{"compound": "HfO2/SiO2 dielectric stack on the (001) surface of Si0.5Ge0.5 constrained in plane to the Si lattice constant", "system": "mean line of the regular O atoms inside the amorphous SiO2 on the channel's lower face in a stack", "method": "HSE06 ΔSCF", "remark": "one small model of the interface; the alloy is an ordered stand-in; includes this model's interface dipole", "core-level O 1s binding-energy shift (relative to the mean line inside the amorphous SiO2 on the channel's upper face) [eV]": -0.02}
{"compound": "perovskite CaTiO3 with 6 Ca replaced by Nd and 6 Ti by Al in a supercell of 8 formula units", "system": "unstressed Pm structure, one quasi-random configuration, a ≤ b ≤ c in pseudocubic notation", "method": "LDA", "remark": "not checked against measurements", "lattice constant a [Å]": 3.730, "lattice constant b [Å]": 3.738, "lattice constant c [Å]": 3.745, "volume per formula unit [Å³]": 52.21, "mean bond angle at the anions that join octahedra [degrees]": 160.9, "largest deviation of a cell angle from 90° [degrees]": 0.1}
{"compound": "stibnite antimony trisulfide", "space_group": "Pnma", "system": "Bi at the S position (BiS), Wyckoff 4c, CN = 3 (Sb), d_avg = 2.75 Å, growth conditions minimizing the formation energy, with μ_Bi − μ_Bi(element) = -0.34 eV and μ_S − μ_S(element) = -0.53 eV", "method": "r²SCAN+rVV10 with HSE06 band edges", "remark": "not checked against measurements", "formation energy with Fermi level at valence band top (charge +6) [eV]": -1.74, "formation energy with Fermi level at valence band top (charge +5) [eV]": -1.85, "formation energy with Fermi level at valence band top (charge +4) [eV]": -1.11, "formation energy with Fermi level at valence band top (charge +3) [eV]": -0.88, "formation energy with Fermi level at valence band top (charge +2) [eV]": 0.17, "formation energy with Fermi level at valence band top (charge -1) [eV]": 2.60}
{"compound": "reaction Rh(MeCp)(chd)* → Rh(MeCp)* + chd* on Rh(211) precovered with 1.7 (MeCp) per nm²", "system": "1.78 nm² cell, chd: 1,3-cyclohexadiene", "method": "harmonic transition-state theory on rev-vdW-DF2", "remark": "this method missed its lab check on clean surfaces' barriers; an adsorbed state may be short-lived; the layer has a lower arrangement that the search missed; DFT didn't follow the whole path; may be too fast, as any rise to the separated fragments isn't counted", "log10 of the forward rate constant in s⁻¹ (200 °C)": -3.1, "log10 of the forward rate constant in s⁻¹ (300 °C)": -0.3, "log10 of the forward rate constant in s⁻¹ (400 °C)": 1.6}
{"compound": "β-Si3N4(0001) (6.0 NH2/nm², 6.0 NH/nm²)", "system": "C atom (in a molecule with no bond to the surface; bonded to 2 O and C) of intact adsorbed EtCOOH, coverage 0.67 × 10¹⁴ cm⁻²", "method": "PBEsol ΔSCF on r²SCAN+rVV10 geometries", "remark": "not checked against measurements; less sure, as electrons probably drifted into a level that the hole pulls down", "core-level C 1s binding-energy shift (relative to C bonded to 2 O and C in gaseous EtCOOH) [eV]": -2.34}
{"compound": "pristine Cu2O(111)", "system": "Zn atom (in C2H5Zn; bonded to C, and to 2 O and Cu of the surface) of reacted ZnEt2 (split into C2H5Zn (on Cu and O) and C2H5O (with O from the slab, with no bond to the surface)), coverage 0.81 × 10¹⁴ cm⁻²", "method": "HSE06 ΔSCF on r²SCAN+rVV10 geometries", "remark": "its lab check passed, but had no case like this; another termination may be more stable; the surface is metastable, as it has a lower form; includes a rearrangement of the slab; its calibration, in a metal, may not carry over; other products may be lower", "core-level Zn 2p3/2 binding energy (from the vacuum level of the adsorbate-free surface, calibrated to one measured line) [eV]": 1027.14}
{"compound": "wurtzite gallium nitride", "system": "complex formed by Ca at the Ga position and Cd at the Ga position (CaGa–CdGa), lowest-energy configuration for each charge state", "method": "HSE06", "remark": "the spin is unsure; not checked against measurements", "transition level above the valence band top at a hydrostatic volume change of -1.5% (+1/0) [eV]": 0.111, "transition level above the valence band top at a hydrostatic volume change of +1.5% (+1/0) [eV]": 0.122, "transition level above the valence band top at -2% biaxial strain in the (001) plane (+1/0) [eV]": 0.130, "transition level above the valence band top at -1% strain under uniaxial stress along [100] in the most favourable orientation (+1/0) [eV]": 0.122, "transition level above the valence band top at +1% strain under uniaxial stress along [100] in the most favourable orientation (+1/0) [eV]": 0.104}
{"compound": "monoclinic hafnium oxide", "space_group": "P21/c", "system": "Te at the O position (TeO), charge +1, spin 1/2, on the O site with 3 Hf at a mean 2.08 Å, about C1 symmetry, nucleus: Te with 2 O at 2.43 to 2.63 Å and 4 Hf at 2.58 to 2.93 Å, part of the defect and with the most spin", "method": "PBEsol on HSE06 geometries", "remark": "this charge is never the stable one; the isotropic part lacks core polarization; in a test radical the isotropic part was over 25% off the all-electron value", "isotropic ¹²⁵Te hyperfine coupling a [MHz]": -88.6, "axial ¹²⁵Te hyperfine coupling b (A∥ = a + 2b) [MHz]": -663}
{"compound": "amorphous In-Ga-Zn oxide (In:Ga:Zn = 2:3:1)", "system": "O atom (bonded to 1 In and 2 Ga; 3.84 Å from the defect) at an O vacancy (charge 0; the missing O was bonded to 3 In; nearest metals In at 1.4 Å, In at 2.1 Å, In at 2.2 Å, Ga at 3.1 Å and Zn at 3.3 Å)", "method": "HSE06 on r²SCAN geometries", "remark": "such values missed their lab check; a learned potential made the glass; the sign means little, as η is near 1", "quadrupole coupling C_Q of ¹⁷O [MHz]": 5.49}
{"compound": "an extra Ag atom in silicon-rich hydrogenated amorphous silicon nitride (SiN:H) with 13% H", "system": "charge 0, mean over cells", "method": "r2SCAN", "remark": "the glass is a bond-switching model; the guest binds to a flaw of the glass in some cells", "net spin moment (at the start of migration) [μB]": 1, "distance from Ag to its nearest atom (at the start of migration) [Å]": 2.08, "strain energy of the glass (at the start of migration) [eV]": 2.42}
{"compound": "B diffusion in bulk hcp Ru", "method": "r2SCAN", "remark": "this method missed its lab check", "energy of the substitutional B above the most stable state of B there [eV]": 1.07, "energy of the interstitial B above the most stable state of B there [eV]": 0.00}
{"compound": "bare tetragonal SrTiO3(001), SrO-ended", "system": "ordered monolayer of the alcohol C4H10O (R-OH → RO* + H*, R = butyl, H* on a surface anion)", "method": "BEEF-vdW on rev-vdW-DF2 geometries", "remark": "not checked against measurements; a small difference, which magnifies errors", "reaction energy per added molecule (on going from 3.30 to 4.95 per nm², negative if favourable) [eV]": -1.1}
{"compound": "clean MgO(100)", "system": "ordered monolayer of the phosphonic acid C12H27O3P (R-PO(OH)2 → RPO3H* + H*, R = dodecyl, H* on a surface anion), coverage 4.55 molecules nm⁻², 2 per surface cell", "method": "BEEF-vdW on rev-vdW-DF2 geometries", "remark": "not checked against measurements; protons moved, so the layer isn't quite the equation's product; the molecules pull a cation off the surface, and may etch it", "reaction energy per molecule (from the uncoated surface and the gas, negative if favourable) [eV]": -2.89}
{"compound": "AlN(10-10), with one OH on each top Al and one H on each top N", "system": "W atom (bonded to 6 F, and to O of the surface) of intact adsorbed WF6, coverage 1.08 per nm²", "method": "PBEsol ΔSCF on r²SCAN+rVV10 geometries", "remark": "its lab check passed, but had no case like this; the surface is metastable, as it has a lower form; partly dissociated, with a bond stretched by over 18%; its calibration, in a metal, may not carry over; at best metastable, as a reacted form is lower; a bond of the surface opens; less sure, as electrons probably drifted into a level that the hole pulls down; functionals disagree widely; less sure for a transition metal in a compound", "core-level W 4f7/2 binding energy (from the vacuum level of the adsorbate-free surface, calibrated to one measured line) [eV]": 41.70}
{"compound": "gas-phase abstraction Al(CH3CH(CH3)O)(CH3)2 + F → Al(CH3CH(CH3)O)(CH2)(CH3) + HF", "method": "ωB97M-V//ωB97X-D3(BJ)", "Eckart tunneling factor at the highest transition state (100 °C)": 1, "Eckart tunneling factor at the highest transition state (200 °C)": 1, "Eckart tunneling factor at the highest transition state (300 °C)": 1, "Eckart tunneling factor at the highest transition state (400 °C)": 1}
{"compound": "a shorted capacitor of wurtzite Zn0.67Mg0.33O (0001) between Ti(0001) electrodes", "system": "8 cation planes thick, ordered alloy with zigzag chains of the rarer cation, hcp Ti strained to fit the film, single domain", "method": "r²SCAN+rVV10", "remark": "this method missed its lab check; an electrode reconstructed; an interface reacted; a band edge is near the Fermi level in r2SCAN+rVV10, so carriers may spill into the film; includes any change in the interface's bonding", "change in the electron barrier on polarization switching (pointing away from the electrode minus toward it) [eV]": -0.26, "effective screening length [Å]": -0.014}
{"compound": "dissociation step *CHOH → *CH + *OH on the (100) facet of HfN terminated by both Hf and N", "method": "rev-vdW-DF2", "remark": "this method missed its lab check", "activation barrier from the adsorbed reactant [eV]": 0.31}
{"compound": "the reaction HCHO* → CH2* + O* on Mo(110) precovered with 1.7 C6H6 per nm²", "system": "1.75 nm² cell", "method": "harmonic transition-state theory on r²SCAN+rVV10//rev-vdW-DF2", "remark": "the same calculation in rev-vdW-DF2 missed its lab check on clean surfaces' barriers", "log10 of the forward rate constant in s⁻¹ (200 °C)": 8.3, "log10 of the forward rate constant in s⁻¹ (300 °C)": 9.2, "log10 of the forward rate constant in s⁻¹ (400 °C)": 9.8, "log10 of the backward rate constant in s⁻¹ (300 °C, per site at unit coverages)": -7.1}
{"compound": "monoclinic zirconia", "space_group": "P21/c", "system": "complex formed by Si at the Zr position and Si at the Zr position (SiZr–SiZr), charge +1, spin 1/2, about C1 symmetry, nucleus: Zr with 7 O at 2.04 to 2.37 Å, 2.16 Å from the atom with the most spin", "method": "r²SCAN on HSE06 geometries", "remark": "the isotropic part is numerically unsure by about 3 MHz; the isotropic part lacks core polarization; in a test radical the isotropic part was over 25% off the all-electron value", "isotropic ⁹¹Zr hyperfine coupling a [MHz]": 8.52}
{"compound": "NH3_ads + I_ads → NH2_ads + HI_ads on the NiSi(010) surface (axes b < a < c) terminated by both Ni and Si", "method": "harmonic transition-state theory on rev-vdW-DF2", "remark": "this method missed its lab check on barriers", "log10 of the forward rate constant in s⁻¹ (200 °C, per site at unit coverages)": -1.8, "log10 of the forward rate constant in s⁻¹ (300 °C, per site at unit coverages)": 0.8, "log10 of the forward rate constant in s⁻¹ (400 °C, per site at unit coverages)": 2.7, "log10 of the backward rate constant in s⁻¹ (300 °C, per site at unit coverages)": 10.8}
{"compound": "one S atom on free-standing monolayer h-BN with a mono-H-terminated tetravacancy (one N and its three neighbours removed, 6 terminated rim atoms)", "system": "at its landing site", "method": "HSE06-D3(BJ) on r²SCAN+rVV10 geometries", "calculated gap between the filled and empty levels at Γ (in a periodic sheet of 74 atoms) [eV]": 4.55}
{"compound": "clean (0001) surface of Co", "system": "reaction Cu(acac)2 → Cu(acac)* + acac* (dissociative adsorption), slab model with a 0.84 nm² lateral cell", "method": "RPBE//r²SCAN+rVV10", "remark": "r2SCAN+rVV10 missed its lab check on barriers; a barrierless path may exist; a higher saddle may lie on the way; crowded by its periodic images; the saddle covers only a later part of the step", "activation barrier (from the adsorbed state) [eV]": 0.05, "transition-state energy (relative to the separated reactants) [eV]": 0.72, "overall barrier (largest rise from any state to a later one) [eV]": 0.72}
{"compound": "cubic indium phosphide", "space_group": "F-43m", "system": "complex formed by B at the In position and a H interstitial defect (B_In–H_i), charge +1, atom: P with 1 H at 1.42 Å and 3 In at 2.56 Å, 1.4 Å from the defect", "method": "r²SCAN ΔSCF", "remark": "such values missed their lab check, which had only other elements; one k-point can split like atoms by about 0.3 eV", "core-level P 2p binding-energy shift (relative to the perfect crystal) [eV]": 0.68, "initial-state part of the P 2p shift (relative to the perfect crystal) [eV]": 0.41, "final-state (screening) part of the P 2p shift (relative to the perfect crystal) [eV]": 0.27}
{"compound": "amorphous SiO2 bearing 4.1 OH groups per square nanometer", "system": "C atom (in CH5OSi; bonded to 3 H and Si) of the adsorbed product of the step O-SiHMe(OEt)* + H2O → O-SiHMe(OH)* + EtOH (earlier: SiHMe(OEt)2 binds at O-H and loses OEt as EtOH), coverage 0.69 × 10¹⁴ cm⁻²", "method": "r²SCAN ΔSCF on r²SCAN+rVV10 geometries", "remark": "its lab check passed, but had no case like this; one small patch, and a learned potential made the glass; the surface is metastable, as it has a lower form; the product may have lower forms", "core-level C 1s binding energy (from the vacuum level of the adsorbate-free surface, calibrated to one measured line) [eV]": 290.13}
{"compound": "IGZO (InGaZnO4)", "space_group": "P2/m", "system": "complex formed by antisite Zn on the Ga sublattice and a Ga vacancy (ZnGa–VGa), ordered cation arrangement, net magnetization 0 μB (q = -2), 1 μB (q = -3), local-minimum rather than ground-state structure for q = -2", "method": "HSE06 + one-dimensional multiphonon theory", "remark": "one charge is never the lowest (negative U); may be a broken-symmetry spin state; the pair isn't bound at some charges; the carrier changes its orbital on the way; from an extrapolated curve; near or past the s-wave limit, so it only shows fast capture; such values missed their lab check badly, and real capture can be far faster", "direct multiphonon capture cross-section at 300 K (hole capture at charge -3) [cm²]": 1.7e-13, "direct multiphonon capture cross-section at 150 K (hole capture at charge -3) [cm²]": 2.6e-13, "direct multiphonon capture cross-section at 450 K (hole capture at charge -3) [cm²]": 1.3e-13, "direct multiphonon capture coefficient at 300 K (hole capture at charge -3) [cm³/s]": 1.4e-06, "activation energy of the capture cross-section near 300 K (hole capture at charge -3) [eV]": -0.02}
{"compound": "zirconium carbide (ZrC)", "space_group": "Fm-3m", "system": "fluorine trapped by the zirconium vacancy, F coordinated by 5 Zr and 2 C, host C displaced from the lattice sites", "method": "r2SCAN", "shortest F-Zr distance [Å]": 2.34, "shortest F-C distance [Å]": 2.86, "distance of F from the nearest ideal C site (a vacated one) [Å]": 0.14, "distance of F from the nearest vacated Zr site [Å]": 2.5}
{"compound": "hydroxylated α-Al2O3(0001) with a bridging OH density of 15.3 nm⁻²", "system": "band of the antisymmetric Al-O stretch of OH bonded to two Al (one mode per cell) at the reacting site after the step Ru(chd)(CO)3 → Ru(chd)(CO)2* + CO (chd = 1,3-cyclohexadiene), computational cell 1.4 nm² in area", "method": "rev-vdW-DF2", "remark": "the product may have lower forms", "mean length of the stretching bonds [Å]": 1.890}
{"compound": "iridium (Ir)", "space_group": "Fm-3m", "system": "random substitution of iridium by fluorine, c = 12.0/100 per lattice site", "method": "PBEsol", "remark": "the lattice partly rebuilt itself on relaxing", "root-mean-square displacement of the atoms from their lattice sites [Å]": 0.37, "largest principal strain against the perfect crystal at equal volume (in any cell, uncertain by up to 2 points) [%]": 0.5}
{"compound": "the aqueous cleavage of the Si-C bond of SiF3-CH2SiH3 (a cluster model of SiC or SiCO) by H3PO4", "system": "3 further explicit waters, etchant at 1 mol/L, associative path", "method": "ωB97M-V/C-PCM//B3LYP-D4", "remark": "this method missed its lab check; the change with temperature is unreliable", "log10 of the Eyring rate per bond in s⁻¹ (80 °C, 1 mol/L of etchant)": -11.2, "log10 of the Eyring rate per bond in s⁻¹ (160 °C, 1 mol/L of etchant)": -8.8}
{"compound": "the third intermediate in the aqueous cleavage of the Si-N bond of SiF3-NHSi(NH2)3 (a cluster model of silicon nitride) by water (helped by H3PO4)", "system": "3 further explicit waters, etchant at 1 mol/L, associative path; at this point: adduct", "method": "B3LYP-D4/C-PCM", "Si-N distance (bond to the leaving group) [Å]": 1.939, "Si-O distance (new bond) [Å]": 1.657, "angle between the new bond and the bond to the leaving group [degrees]": 87}
{"compound": "2H polytype of WS2 (P63/mmc) with iodine replacing 6.25% of the sulfur (2.3×10²¹ dopant atoms per cm³)", "system": "layered bulk crystal, periodic neutral dopants, pristine r2SCAN+rVV10 cell, no SOC", "method": "TASK on r²SCAN+rVV10 geometries", "remark": "not checked against measurements", "shift on doping of the lowest level into which the conduction band edge splits [eV]": -0.545, "spectral weight of the lowest level into which the conduction band edge splits [%]": 26, "shift on doping of the second-lowest level into which the conduction band edge splits [eV]": -0.153, "spectral weight of the second-lowest level into which the conduction band edge splits [%]": 55}
{"compound": "ruthenium aluminide (RuAl)", "space_group": "Pm-3m", "system": "H-O interstitial pair, CsCl-structured host, 108-site supercell, separation 3.12 Å, disjoint first-neighbour shells, local environment of H: 2 Ru, 2 Al and of O: 2 Al, 3 Ru", "method": "r2SCAN", "change in the relaxation volume on pairing [Å³]": 0.1, "largest displacement of a host atom [Å]": 0.32, "Bader charge of H [e]": -0.52, "shortest H-Ru distance [Å]": 1.68, "Bader charge of O [e]": -1.42, "shortest O-Al distance [Å]": 1.81}